DFT results

## Si(111) with one Cl on each top Si atom, etch step (*Si)2SiCl2 + HCl(g) → (*Si)SiCl3 + *SiH (HCl breaking the Si-Si back bond; once the site has reacted with 1 HCl), surface unit cell of 1.15 nm²
RPBE//r2SCAN+rVV10 results
remark: not checked against measurements; includes the strain of a crowded layer
pre-reaction adsorption energy, negative for a bound state: 0.04 eV
ΔE_rxn (separated reactants → product): 0.81 eV